DFT results

| formula | space group | method | result |
|---|---|---|---|
| Co2Ni2BeSi3 | Pn-3m | DFT (r2SCAN) | E_f -0.37 eV atom⁻¹ |
| GaB6 | P-3m1 | DFT (r2SCAN) | net magnetization 0.00 μB per atom |